## NaAgIn2Se3Te (space group P1)
hybrid DFT (HSE06) results
remark: doubtful: the cell and its end members may not have kept one structure
mixing enthalpy with respect to C2 Ag2In2Se3Te and C2 Na2In2Se3Te: 7.782 meV/atom